Computed values

HSE gives the (110) Al4PtRh3 surface [P4/mmm] (film 6.2 angstroms in thickness) a computed energy gap of 0.00 eV.